DFT results

When Mo1 Ru9 W2 [P-3m1] is calculated with HSE06, the N(E) within ~0.4 eV of EF is 0.698 states/eV per atom.
When Cu2SiTe3 [Cm] is calculated with r2SCAN, the N(E) within ~0.4 eV of EF is 0.155 states/eV per atom and the max. Γ phonon freq. (computed cell) is 355.6 cm^-1.
We ran HSE06 on N6 Nb1 Ti2 W3 [R3] and found that its N(E) within ~0.4 eV of EF is 0.269 states/eV per atom.
When Ba1 Cu1 O2 Se1 Sr1 [I4/mmm] is calculated with LDA, the N(E) within ~0.4 eV of EF is 0.369 states/eV per atom.
When Al1 Ga1 Mn1 Ti1 [I4/mmm] is calculated with LDA, the N(E) within ~0.4 eV of EF is 0.716 states/eV per atom, the spin polarization near EF is -8.43 % and the maximum site-projected spin moment is 2.603 μB.
When As6 Hf4 Pb1 Sn1 [I-42m] (+0.8% biaxial strain in the (100) plane) is calculated with OFR2 (remark: doubtful), the N(E) within ~0.4 eV of EF is 0.400 states/eV per atom.
We ran rev-vdW-DF2 on GeS2 [Pa-3] and found that its N(E) within ~0.4 eV of EF is 0.475 states/eV per atom and its energy relative to the I-42d phase is 333.1 meV atom⁻¹.
When CuAu-I-type MnPd (-2.25% uniaxial strain along [110], other dimensions held) is calculated with HSE06, the N(E) within ~0.4 eV of EF is 0.320 states/eV per atom, the max. Γ phonon freq. (computed cell) is 215.5 cm^-1, the maximum site-projected spin moment is 4.494 μB, the strain-induced change in total energy is 5.357 meV atom⁻¹ and the uniaxial stress σ (positive in tension) is -5.162 GPa. Experiment gives unstrained MnPd (CuAuI type, P4/mmm) an ordered moment of 4.4 μB (for Mn, 298 K, neutron diffraction).
We ran WC on Al2 Y3 Zn1 [P4/mmm] and found that its N(E) within ~0.4 eV of EF is 0.573 states/eV per atom.
When ScHfTi2Sb2 [I4mm] is calculated with PBEsol, the N(E) within ~0.4 eV of EF is 0.813 states/eV per atom.
When Ir3 Ru1 [Imm2] is calculated with r2SCAN+SOC, the N(E) within ~0.4 eV of EF is 1.054 states/eV per atom.
We ran optB88-vdW on Ca1 Ga1 Ge1 Rh3 [P-6m2] and found that its N(E) within ~0.4 eV of EF is 0.475 states/eV per atom.
When RhPdZnGa [Cmm2] is calculated with PBEsol, the N(E) within ~0.4 eV of EF is 0.342 states/eV per atom.
We ran OFR2 on Mo1 N3 V2 [R32] and found that its N(E) within ~0.4 eV of EF is 0.407 states/eV per atom and its enthalpy of mixing ΔH_mix from the P-6m2 end members MoN and VN is -36.76 meV atom⁻¹.
We ran optB88-vdW on Ca4 Zn1 [I4/mmm] and found that its N(E) within ~0.4 eV of EF is 1.022 states/eV per atom.
When Ag1 Al6 Cu1 Ni4 [C2/m] is calculated with optB86b-vdW, the N(E) within ~0.4 eV of EF is 0.311 states/eV per atom.